{"formula": "the intermediate in the aqueous cleavage of the In-As bond of In(OH)2(H2O)-AsH2 (a cluster model of InAs) by OH⁻", "case": "2 further explicit waters, etchant at 1 mol/L, hydrolysis; at this point: with the bond broken and no new group other than water on the metal", "xc": "B3LYP-D4/C-PCM", "In-As bond distance (bond to the leaving group) [angstrom]": 4.281}